First-principles data

SOGGA run on La8Ag6CuAu (I4/mmm) finished: density of states within about 0.4 eV of the Fermi level = 1.074 states/eV per atom